AgP2O6 (space group Pmc21)
functional: r²SCAN
magnetic moment per atom: 0.00 μ_B/atom

BiMnO₂(OH) (space group Cc, no. 9)
functional: BEEF-vdW
magnetic moment per atom: 0.00 μ_B/atom

Mn₆SiBC₂ (space group C2/m, no. 12)
functional: r²SCAN
magnetic moment per atom: 1.47 μ_B/atom

Sr₄Ni₂Cr₂O₁₁ (space group C2/m, no. 12)
functional: r²SCAN
magnetic moment per atom: 0.00 μ_B/atom

LiSr₂Mg (space group Pm3̄m, no. 221)
functional: r²SCAN
magnetic moment per atom: 0.00 μ_B/atom

Eu₃Br₅Cl (space group Imm2, no. 44)
functional: r2SCAN+rVV10
magnetic moment per atom: 2.33 μ_B/atom

Fe3Rh (space group Pm-3m)
functional: r²SCAN
magnetic moment per atom: 2.40 μ_B/atom
observed: Fe0.75Rh0.25 (alloy): saturation moment per atom = 2.39 μB (0 K)

NiB (space group I4₁/amd, no. 141)
functional: GGA-PBE
magnetic moment per atom: 0.00 μ_B/atom

PbBeF₄ (space group P3₂21, no. 154)
functional: GGA-PBE
magnetic moment per atom: 0.00 μ_B/atom

NaTmF₄ (space group Cmcm, no. 63)
functional: r²SCAN
remark: 4f moments left out
magnetic moment per atom: 0.00 μ_B/atom

Na₂O (space group Fm3̄m, no. 225)
functional: HSE
magnetic moment per atom: 0.00 μ_B/atom

Cs₃Hg₄F₁₃ (space group I4/mmm, no. 139)
functional: r²SCAN
remark: the magnetic order is undecided
magnetic moment per atom: 0.10 μ_B/atom

LiVPO₃F₄ (space group P1, no. 1)
functional: r2SCAN+U
remark: the magnetic order is undecided
magnetic moment per atom: 0.10 μ_B/atom

Y2MnFe3S6 (space group C2/m)
functional: r²SCAN
magnetic moment per atom: 0.00 μ_B/atom

Na4Ra2SnAs4 (space group P63cm)
functional: r2SCAN+rVV10
magnetic moment per atom: 0.00 μ_B/atom

CaIr₄Zn₂Ge₂ (space group I4mm, no. 107)
functional: r²SCAN
magnetic moment per atom: 0.00 μ_B/atom